Simulation summary

HSE06 + spin-orbit coupling predicts that the In0.125Ga0.875As0.1875Sb0.8125/In0.25Al0.5625Ga0.1875As0.25Sb0.75 heterojunction, (001) orientation, at the in-plane lattice constant of GaSb has a CBO (second layer − the first layer) of 0.440 eV, a VBO (first layer − the second layer) of 0.286 eV, a calculated Eg(first layer) of 0.355 eV and a calculated Eg(second layer) of 1.08 eV. HSE06 + spin-orbit coupling predicts that In0.4375Ga0.5625As0.5625P0.4375/AlAs0.75P0.25 on GaAs(001) has a CBO (second layer − the first layer) of 0.0981 eV, a VBO (first layer − the second layer) of 0.561 eV, a calculated Eg(first layer) of 1.28 eV and a calculated Eg(second layer) of 1.94 eV.